First-principles data

DFT-r2SCAN gives RuCrP2 in Pmc2_1 a computed band gap Eg of 0.00 eV.

DFT-HSE06 predicts that MoAu7 in P-6m2 has an E_f of 0.30 eV per atom.